First-principles data

CsGaH3 in P-3m1 by r2SCAN meta-GGA => enthalpy of formation -0.26 eV per atom